DFT results

tetragonal La$_2$Ni$_4$Ge$_3$Sb (space group P$\bar{4}$m2)
functional: r2SCAN
interband contribution to ε$_2$ at 3 eV: 9.9
interband contribution to ε$_2$ at 5 eV: 9.4

hexagonal MgCu$_2$In (space group P6$_3$/mmc)
functional: r2SCAN
interband contribution to ε$_2$ at 3 eV: 16
interband contribution to ε$_2$ at 5 eV: 3.9

monoclinic SbAs$_2$ (space group C2/m)
functional: r2SCAN+rVV10
interband contribution to ε$_2$ at 3 eV: 14
interband contribution to ε$_2$ at 5 eV: 12

trigonal La$_2$NF$_2$ (space group P$\bar{3}$m1)
functional: r2SCAN+rVV10
interband contribution to ε$_2$ at 0.5 eV: 0.78
interband contribution to ε$_2$ at 0.75 eV: 1.9
interband contribution to ε$_2$ at 1 eV: 2.7
interband contribution to ε$_2$ at 1.25 eV: 2.4
interband contribution to ε$_2$ at 1.5 eV: 2.4
interband contribution to ε$_2$ at 2 eV: 1.9

CaRhAg (space group Imma)
functional: r2SCAN
interband contribution to ε$_2$ at 3 eV: 9.9
interband contribution to ε$_2$ at 5 eV: 3.9

Nb2VRu3 (space group Pmma)
functional: r2SCAN
interband contribution to ε$_2$ at 0.5 eV: 76
interband contribution to ε$_2$ at 0.75 eV: 64
interband contribution to ε$_2$ at 1 eV: 47
interband contribution to ε$_2$ at 1.25 eV: 43
interband contribution to ε$_2$ at 1.5 eV: 41
interband contribution to ε$_2$ at 2 eV: 38

tetragonal CaCuGa$_6$ (space group P4/mmm)
functional: r2SCAN
interband contribution to ε$_2$ at 0.5 eV: 79
interband contribution to ε$_2$ at 0.75 eV: 37
interband contribution to ε$_2$ at 1 eV: 28
interband contribution to ε$_2$ at 1.25 eV: 26
interband contribution to ε$_2$ at 1.5 eV: 24
interband contribution to ε$_2$ at 2 eV: 28

BaNiIrCu (space group R3m)
functional: r2SCAN
interband contribution to ε$_2$ at 3 eV: 11
interband contribution to ε$_2$ at 5 eV: 4.9

orthorhombic MgTaPt$_2$ (space group Pmm2)
functional: r2SCAN
interband contribution to ε$_2$ at 0.5 eV: 40
interband contribution to ε$_2$ at 0.75 eV: 43
interband contribution to ε$_2$ at 1 eV: 37
interband contribution to ε$_2$ at 1.25 eV: 23
interband contribution to ε$_2$ at 1.5 eV: 20
interband contribution to ε$_2$ at 2 eV: 18

Ca2Au2GaAl3 (space group Cm)
functional: r2SCAN
interband contribution to ε$_2$ at 3 eV: 16
interband contribution to ε$_2$ at 5 eV: 4.9

ScZrAg (space group Cmcm)
functional: r2SCAN
interband contribution to ε$_2$ at 0.5 eV: 65
interband contribution to ε$_2$ at 0.75 eV: 41
interband contribution to ε$_2$ at 1 eV: 39
interband contribution to ε$_2$ at 1.25 eV: 33
interband contribution to ε$_2$ at 1.5 eV: 27
interband contribution to ε$_2$ at 2 eV: 19

tetragonal Y$_3$Pd$_{12}$Ga (space group P4/mmm)
functional: r2SCAN
interband contribution to ε$_2$ at 0.5 eV: 48
interband contribution to ε$_2$ at 0.75 eV: 34
interband contribution to ε$_2$ at 1 eV: 20
interband contribution to ε$_2$ at 1.25 eV: 12
interband contribution to ε$_2$ at 1.5 eV: 13
interband contribution to ε$_2$ at 2 eV: 21

cubic MnCoNiSi (space group F$\bar{4}$3m)
functional: r2SCAN
interband contribution to ε$_2$ at 0.5 eV: 3.7
interband contribution to ε$_2$ at 0.75 eV: 0.76
interband contribution to ε$_2$ at 1 eV: 0.55
interband contribution to ε$_2$ at 1.25 eV: 2.0
interband contribution to ε$_2$ at 1.5 eV: 3.3
interband contribution to ε$_2$ at 2 eV: 12

cubic Ca$_3$GaN (space group Pm$\bar{3}$m)
functional: r2SCAN
interband contribution to ε$_2$ at 3 eV: 2.6
interband contribution to ε$_2$ at 5 eV: 3.3

cubic Sr$_2$YPdO$_6$ (space group Fm$\bar{3}$m)
functional: r2SCAN
interband contribution to ε$_2$ at 3 eV: 1.2
interband contribution to ε$_2$ at 5 eV: 2.2

monoclinic NbBi$_2$ (space group C2/m)
functional: r2SCAN+rVV10
interband contribution to ε$_2$ at 0.5 eV: 30
interband contribution to ε$_2$ at 0.75 eV: 23
interband contribution to ε$_2$ at 1 eV: 20
interband contribution to ε$_2$ at 1.25 eV: 21
interband contribution to ε$_2$ at 1.5 eV: 27
interband contribution to ε$_2$ at 2 eV: 28

tetragonal CaSc$_4$Ir$_5$ (space group P4/mmm)
functional: r2SCAN
interband contribution to ε$_2$ at 3 eV: 5.4
interband contribution to ε$_2$ at 5 eV: 16

Nb3WMo (space group C2/m)
functional: r2SCAN
interband contribution to ε$_2$ at 3 eV: 21
interband contribution to ε$_2$ at 5 eV: 24

tetragonal Sc$_2$MgNb (space group P4/mmm)
functional: r2SCAN
interband contribution to ε$_2$ at 0.5 eV: 52
interband contribution to ε$_2$ at 0.75 eV: 42
interband contribution to ε$_2$ at 1 eV: 36
interband contribution to ε$_2$ at 1.25 eV: 39
interband contribution to ε$_2$ at 1.5 eV: 24
interband contribution to ε$_2$ at 2 eV: 19

tetragonal NiAu$_2$ (space group I4/mmm)
functional: r2SCAN
interband contribution to ε$_2$ at 3 eV: 9.8
interband contribution to ε$_2$ at 5 eV: 5.6

tetragonal Ca$_2$MgPd$_5$Ga$_2$ (space group P4/mbm)
functional: r2SCAN
interband contribution to ε$_2$ at 0.5 eV: 70
interband contribution to ε$_2$ at 0.75 eV: 45
interband contribution to ε$_2$ at 1 eV: 40
interband contribution to ε$_2$ at 1.25 eV: 29
interband contribution to ε$_2$ at 1.5 eV: 20
interband contribution to ε$_2$ at 2 eV: 10

RhTiTe4 (space group C2/m)
functional: r2SCAN+rVV10
interband contribution to ε$_2$ at 0.5 eV: 11
interband contribution to ε$_2$ at 0.75 eV: 11
interband contribution to ε$_2$ at 1 eV: 11
interband contribution to ε$_2$ at 1.25 eV: 14
interband contribution to ε$_2$ at 1.5 eV: 16
interband contribution to ε$_2$ at 2 eV: 16

tetragonal Sc$_4$Pd$_3$Cu (space group P4/mmm)
functional: r2SCAN
interband contribution to ε$_2$ at 3 eV: 5.0
interband contribution to ε$_2$ at 5 eV: 13

Ba2Pt4CuAs3 (space group P-4m2)
functional: r2SCAN
interband contribution to ε$_2$ at 3 eV: 10
interband contribution to ε$_2$ at 5 eV: 6.6